Task: estimate the ωB97X-D3(BJ) result for gaseous MoCl2(OEt)⁺ (triplet, cation of: dichloro(ethoxo)molybdenum).
Answer: r(Mo-Cl) (center to ligand) 2.189 Å, r(Mo-O) 1.735 Å, Cl–Mo–Cl valence angle 114 deg, θ_min(Cl–Mo–O) 122 deg and widest Cl–Mo–O angle 124 deg

Task: estimate the ωB97X-D3(BJ) result for the gas-phase abstraction reaction of MoOCl₄ with SiH₃ to give MoOCl₃ and SiH₃Cl.
Answer: Mo–Cl interatomic distance for the bond that reacts in the first reactant 2.27 Å, MBO of the reacting Mo–Cl bond in reactant 1 1.09 and first reactant's Hirshfeld charge on molybdenum 0.82 e